Task: estimate the HSE06 result for O substituting for N complexed with Y substituting for Al (O_N–Y_Al) in 2H-aluminum nitride (most stable geometry for each charge state) (remark: not checked against measurements).
Answer: relaxation volume of the defect with charge -1, electron chemical potential at the VBM 17.7 Å3, relaxation volume ΔV_rel of the -1 charge state, Fermi energy at the conduction band edge 10.7 Å3, ∂E^f/∂ε_biax, (001) plane, tensile ε > 0, q = -1, EF = VBM -432 meV/%, strain sensitivity of the defect formation energy under [100] uniaxial tensile stress, signed minimum over orientations (q = -1, Fermi level at VBM) -163 meV/% and max. dE_f/dε over orientations (uniaxial stress ∥ [100], tensile ε > 0, q = -1, EF = E_VBM) -149 meV/%

Q: What does HSE06 give for F interstitial in a metal–insulator–metal stack of amorphous HfO₂ with Ru(0001) electrodes (2.7 Å deep in the electrode from interface 1, areal density 10.5×10¹³ cm⁻²) (remark: one site in one model; run without spin)?
A: The net Bader charge of the F atom is -0.76 e.

Q: What does scalar-relativistic Hartree-Fock give for a pair of neutral As and W atoms in vacuum (lowest state found, E(AB) − E(A) − E(B)) (remark: not checked against measurements)?
A: The interatomic potential energy U(r) at r = 0.35 Å is 8407.8 eV, the interatomic potential energy U(r) at r = 0.4 Å is 5712.7 eV, the interatomic potential energy U(r) at r = 0.45 Å is 4019.9 eV, the interatomic potential energy U(r) at r = 0.5 Å is 2893.6 eV, the interatomic potential energy U(r) at r = 0.6 Å is 1521.2 eV and the interatomic potential energy U(r) at r = 0.7 Å is 837.4 eV.

Task: estimate the r²SCAN result for the junction of face-centered cubic iridium (111) with NiAl(110) in the CsCl structure (listed bottom to top, 13:7 surface-cell match, strain ≤ 1.4%, close-packed rows parallel) (remark: an idealized interface).
Answer: Bader charge per area on the lower Ir (positive = electron loss) -7.7 e/nm² and Bader net charge per unit area, upper NiAl 7.7 e/nm²

Q: What does r²SCAN+rVV10//rev-vdW-DF2 give for the reaction Ru(cymene)(tmm)* → Ru(CH2C(CH)CH2)(cymene)* + H* on Ru(0001) precovered with 5.0 H per nm² (1.59 nm² cell, cymene: p-cymene, tmm: trimethylenemethane) (remark: the same calculation in rev-vdW-DF2 missed its lab check on clean surfaces' barriers; the search may have missed a lower arrangement of the layer)?
A: The intrinsic activation energy of the surface step, from the adsorbed reactant is 0.78 eV.

Q: What does PBEsol ΔSCF on r²SCAN+rVV10 geometries give for a surface Co atom (bonded to H and 9 Co; level with the adsorbate-free surface's top heavy atom; one of 3 alike) beside the adsorbed product of the step aniline → NHPh* + H* (aniline dissociates at a bond to H) on clean Co(0001) (at a coverage of 1.19/nm²) (remark: its lab check passed, but had no case like this; the product may have lower forms; about the mean of a spin-split line)?
A: The ΔBE(Co 2p3/2) vs. the substrate peak is -0.14 eV.

Task: estimate the HISS result for interstitial O near the a-HfO₂/a-InGaZn₄O₇ interface (3.3 Å into the amorphous InGaZn4O7 from interface 1, bonded to 1 O + 2 Zn at charge 0, bonded to 1 Hf + 3 Zn at charge -2, Fermi level at the VBM of amorphous InGaZn4O7, against O2 molecules) (remark: one site in one model; includes a wider rearrangement of the stack; the defect moves or rebonds away from this site; not converged with the cell's size; its depth differs with its charge; not checked against measurements).
Answer: formation energy (q = -2) 4.83 eV

Q: What does r²SCAN give for a Zn atom (bonded to 4 O; to 5 O without the defect; 2.22 Å from the defect) at an O vacancy (charge 0; the missing O was bonded to 2 In and 2 Zn; nearest metals In at 1.7 Å, In at 2.2 Å, Zn at 2.2 Å, Zn at 2.6 Å and In at 3.4 Å) in amorphous In-Ga-Zn-O (In:Ga:Zn = 4:2:3) (remark: not checked against measurements; a learned potential made the glass; with the core hole its sign may differ)?
A: The initial-state zinc 1s core-electron binding energy minus its mean value in the film without defects is 0.28 eV and the Zn 1s binding energy shift in the initial-state approximation, relative to the same atom without the defect is 0.49 eV.

Q: What does r²SCAN-D4//ωB97X-D3(BJ) give for the F-loss channel forming GaHF⁻ in DEA to gaseous GaHF₂ (remark: not checked against measurements)?
A: The reaction threshold energy from thermochemistry at 0 K is 3.77 eV.

Task: estimate the r²SCAN result for Sb substituting for B (Sb_B) in zinc-blende boron phosphide (uncharged) (remark: rough, as its electronic state depends on the k-points).
Answer: Sb off-centering distance d_off 0.09 Å

Q: What does harmonic transition-state theory on rev-vdW-DF2 give for the reaction Al(CH3)3* → Al(CH3)2* + CH3* on Al/Ni-terminated NiAl(110) precovered with 7.5 Cl per nm² (0.94 nm² cell) (remark: this method missed its lab check on clean surfaces' barriers; the layer rearranges into a higher form than its reference, and a lower one may exist)?
A: The lg(k_rev/s⁻¹) at 300 °C, site-normalised, unit coverages is 1.6.

Task: estimate the r²SCAN result for Mo substituting for Si at the coincidence interface of tetragonal MoSi2(110) with β-Si3N4(0001) (one antisite atom per 0.53 nm², matched at 3:1 surface cells, rotated by 29.9°, Si3N4 strained by 3.1% and 2.8%) (remark: not checked against measurements; an idealized interface, with no sites tried inside the Si3N4; the fracture surfaces are metastable; includes a transfer of charge that parted faces wouldn't have).
Answer: free-surface segregation energy from a substitutional site in bulk MoSi2 (negative if bound) (antisite atom on the Si3N4 fracture surface) -1.50 eV

Task: estimate the transition-state theory on r²SCAN+rVV10 with PBEsol's prefactor result for a single Rh adatom at an A step (with a square microfacet), with Mn in every second site of its edge, of Rh(111) (remark: this method missed its lab check on barriers; the adatom is metastable, as it's lower once it enters or rearranges the surface; the added element's arrangement is assumed; the prefactor is assumed, and may be tenfold off).
Answer: k_hop,down per path (T = 25 °C) 0.00056 s⁻¹, k_hop,down per path (T = 100 °C) 0.76 s⁻¹, k_hop,down per path (T = 250 °C) 2800 s⁻¹ and k_hop,down per path (T = 400 °C) 270000 s⁻¹

Q: What does LC-ωPBE-D3(BJ)/SMD//B3LYP-D4 give for the aqueous cleavage of the Si-N bond of Si(NH2)2F-NH2 (a cluster model of silicon nitride) by HF (3 further explicit waters, etchant at 1 mol/L, an alternative to the lowest path found, associative path) (remark: this method missed its lab check; ωB97M-V's Si-N barriers are far below those from measured etch rates)?
A: The activation free energy at 25 °C (largest rise from the reactants or any earlier minimum) is 45.9 kJ/mol.

Q: What does LDA on r²SCAN+rVV10 geometries give for nitrogen substituting for oxygen at the 180-degree domain wall on (100) in tetragonal PbTiO₃ (biaxially clamped to SrTiO₃ along a and b, defect charge state -1, located at (0.5, 0, 0.5) of the paraelectric parent cell, periodic wall area 65 Å² per defect, wall moved without bending) (remark: not checked against measurements; may not be converged with the cell's length)?
A: The pristine-wall migration barrier for the same area of wall is 0.360 eV.

Task: estimate the rev-vdW-DF2 result for the reaction Al(CH3CH(CH3)O)(C2H5)* → Al(CH3CH(CH3)O)* + C2H5* on Al-terminated Al3Ti(110).
Answer: transition-state Al–C bond length for the bond being broken 2.57 Å, absolute value of the transition-state imaginary frequency, frozen slab 55 cm^-1, net Bader charge of the adsorbate at the transition state -0.75 e and zero-point energy correction to the forward activation energy -0.04 eV